gas-phase dissociation Ni(CO)2(SMe2)⁻ → Ni(CO)2⁻ + Me2S by ωB97M-V//ωB97X-D3(BJ) (remark: not checked against measurements; the double hybrid and the other functionals disagree; more diffuse functions might bind the anion more) → D(0 K) 0.66 eV